Calculated properties

| formula | space group | system | functional | remark | result |
|---|---|---|---|---|---|
| gaseous TeOCl | - | name: chlorooxotellurium | binary-encounter-Bethe (BEB) theory on G0W0 levels//ωB97X-D3(BJ) | not checked against measurements | rate coefficient for ionization by electron impact (Maxwell–Boltzmann distribution, k_BT_e = 2 eV) 2.6e-16 m³/s; rate coefficient for ionization by electron impact (Maxwell–Boltzmann distribution, k_BT_e = 3 eV) 2.1e-15 m³/s; rate coefficient for ionization by electron impact (Maxwell–Boltzmann distribution, k_BT_e = 5 eV) 1.4e-14 m³/s; rate coefficient for ionization by electron impact (Maxwell–Boltzmann distribution, k_BT_e = 10 eV) 7e-14 m³/s |
| baddeleyite (zirconium(IV) oxide) | - | Al_Zr-Ta_Zr pair, charge +1, spin 1/2, about C1 symmetry | r2SCAN on HSE06 geometries | a lower, rearranged state exists | total spin-up minus spin-down population of the Al atoms -0.01 electrons; total spin-up minus spin-down population of the O atoms 1.04 electrons; total spin-up minus spin-down population of the Ta atoms 0.00 electrons; total spin-up minus spin-down population of the Zr atoms -0.03 electrons |
| amorphous indium gallium zinc oxide with an atomic ratio of In:Ga:Zn = 3:2:1 | - | O atom (bonded to 3 In and 1 Zn; 2.97 Å from the defect) at an O vacancy (charge 0; the missing O was bonded to 2 In, 1 Ga and 1 Zn; nearest metals Ga at 1.5 Å, In at 2.1 Å, In at 2.6 Å, Zn at 2.9 Å and Zn at 3.0 Å) | DFT-r2SCAN | not checked against measurements; a learned potential made the glass; with the core hole its sign may differ | O 1s XPS binding energy shift (initial-state approximation) referenced to the mean of all O sites in the defect-free film -0.26 eV; initial-state chemical shift of the O 1s XPS binding energy from the same atom's defect-free value 0.20 eV |
| sapphire (aluminum(III) oxide) | - | Hf_Al-V_Al pair, charge -2 | DFT-r2SCAN | - | atoms-in-molecules (AIM) charge of one aluminum atom 5.0 Å from the defect's center 2.52 e |
| reaction Ir(EtCp)(cod)* → Ir(cyclo[CCH2CH2CHCHCH2CH2CH])(EtCp)* + H* on Ir(211) precovered with 5.5 H per nm² | - | 1.82 nm² cell, cod: 1,5-cyclooctadiene | optB88-vdW//rev-vdW-DF2 | the same calculation in rev-vdW-DF2 missed its lab check on clean surfaces' barriers; the barrier may be far too high, as the path may not begin at the reactant's lowest pose; the clean surface was searched harder than the layer | transition-state destabilization relative to the clean surface, both energies referenced to the gas (positive = less stable) 1.86 eV |
| baddeleyite-type hafnium(IV) oxide | - | S_O-Sn_Hf pair, charge +2, on the O site with 3 Hf at 2.04 to 2.14 Å | DFT-r2SCAN | such values missed their lab check, which had only other elements; the frozen core may make Hf's shifts 10 to 20% too large | initial-state Hf 4f core-level binding-energy shift relative to the perfect crystal (single atom 2.5 Å from the defect center, lower value of the 2 inequivalent sites at that distance) 0.45 eV; Hf 4f BE shift vs. defect-free bulk in the initial-state approximation (single atom 2.5 Å from the defect centre, higher-valued of 2 environments at this distance) 0.54 eV; initial-state ΔBE(Hf 4f) vs. defect-free crystal (single atom at r = 3.9 Å from defect center) 0.53 eV |
| uncoated rutile-phase TiO2(110) | - | ordered monolayer of the carboxylic acid C9H18O2 (R-COOH → RCOO* + H*, R = octyl, H* on a surface anion), 2.61 molecules per nm², 1 per cell | r2SCAN+rVV10 on rev-vdW-DF2 geometries | this kind of calculation missed its lab check; sensitive to the slab's thickness; such changes were mostly too negative | work function shift relative to the uncoated surface, from the vacuum potential step in the absence of band bending -1.45 eV |
| amorphous In-Ga oxide (In:Ga = 1:1) | - | Ga atom (bonded to 5 O; to 4 O without the defect; 2.67 Å from the defect) at interstitial H (charge +1; as a hydroxyl; nearest metals Ga at 2.5 Å, In at 2.6 Å, Ga at 2.6 Å, Ga at 2.7 Å and In at 2.8 Å) | HSE06 on r2SCAN geometries | such values missed their lab check; a learned potential made the glass; includes a lasting rearrangement of the glass | ⁷¹Ga NMR quadrupolar coupling parameter C_Q 29.0 MHz |
| amorphous indium gallium zinc oxide with an atomic ratio of In:Ga:Zn = 3:1:1 | - | O atom (bonded to 1 In, 2 Ga and 1 Zn; 3.35 Å from the defect) at an O vacancy (charge +2; the missing O was bonded to 1 In, 1 Ga and 1 Zn; nearest metals In at 2.1 Å, Ga at 2.1 Å, Zn at 2.4 Å, In at 3.2 Å and Ga at 3.3 Å) | HSE06 on r2SCAN geometries | such values missed their lab check; a learned potential made the glass; the sign means little, as η is near 1 | ¹⁷O quadrupolar coupling constant C_Q 1.97 MHz |
| CH3CH2OH on Ru(0001) with 1.3 cod nm⁻² preadsorbed | - | 1.59 nm² cell, cod: 1,5-cyclooctadiene | RPBE//rev-vdW-DF2 | the same calculation in rev-vdW-DF2 missed its lab check on clean surfaces | E_ads (negative if bound) 0.17 eV |
| the reaction C2H5* → CH3CH* + H* on Rh(100) | - | - | rev-vdW-DF2 | - | length of the breaking C-H bond in the transition state 1.60 Å; imaginary frequency of the transition state (magnitude, rigid slab) 760 1/cm; net Bader charge of the adsorbate at the transition state -0.12 e; zero-point energy correction to the forward activation energy -0.11 eV |
| a-Ga-Zn-O (cation ratio Ga:Zn = 5:1) | - | Ga atom (bonded to 5 O; 3.57 Å from the defect) at an O vacancy holding one H (charge -1; as H on metal; the missing O was bonded to 2 Ga and 1 Zn; nearest metals Ga at 1.6 Å, Ga at 1.6 Å, Zn at 2.3 Å, Ga at 2.9 Å and Ga at 3.1 Å) | HSE06 on r2SCAN geometries | such values missed their lab check; a learned potential made the glass; metals trap two of the electrons; the sign means little, as η is near 1 | ⁷¹Ga NMR quadrupolar coupling parameter C_Q 11.5 MHz |
| the gas-phase reaction IrI4 → IrI3 + I | - | - | CCSD(T)//PBE0-D3(BJ) | not checked against measurements; a ground state's spin is unsure; the program warned about an electronic state | BDE at 298 K 158.4 kJ mol⁻¹ |
| the aqueous cleavage of the Hf-O bond of Hf(OH)3-OHf(OH)3 (a cluster model of HfO2) by H3PO4 | - | no further explicit waters, etchant at 1 mol/L, a path on which the metal first binds the new group | ωB97M-V/SMD//B3LYP-D4 | this method missed its lab check; the change with temperature is unreliable; the metal has fewer neighbors than in many solids, so may react far more easily than its film; the metal may hold too few waters; ωB97M-V's barriers on metals are below measured ones; forms with a further bridge, which can be much lower, were left out | ΔG‡ at 80 °C (maximum rise in G from the reactants or any prior on- or off-path minimum) 65.6 kJ mol⁻¹; base-10 logarithm of the per-bond Eyring rate in s⁻¹ at 80 °C and an etchant concentration of 1 mol L⁻¹ 3.2; ΔG‡ at 160 °C (maximum rise in G from the reactants or any prior on- or off-path minimum) 67.1 kJ mol⁻¹; base-10 logarithm of the per-bond Eyring rate in s⁻¹ at 160 °C and an etchant concentration of 1 mol L⁻¹ 4.9 |
| a-Ga-Zn-O (cation ratio Ga:Zn = 1:5) | - | O atom (neighbours Zn at 1.93 Å (which has 4 O), Zn at 1.98 Å (4 O), Zn at 1.99 Å (3 O), Zn at 2.23 Å (4 O); 3.94 Å from the defect) at an O vacancy (charge +2; the missing O was bonded to 4 Zn; nearest metals Zn at 2.0 Å, Zn at 2.2 Å, Zn at 2.6 Å, Zn at 2.9 Å and Zn at 3.3 Å) | HSE06 ΔSCF on r2SCAN geometries | not checked against measurements; a learned potential made the glass; without the cell's charged background, about 0.2 eV higher per unit of positive charge | O 1s BE shift vs. mean O BE of the defect-free film 0.41 eV |
| 4H-SiC | P63mc | F on C's site next to vanadium (V, which isn't a vacancy) on Si's site, 4H polytype, charge +3, Cs symmetry, atom: the defect's F, with 3 Si as neighbours | DFT-r2SCAN | - | Einstein frequency along the stiffest axis (all other atoms fixed) 309 1/cm; ν̃_E (intermediate-stiffness axis, all other atoms fixed) 231 1/cm; ν̃_E (softest axis, all other atoms fixed) 203 1/cm |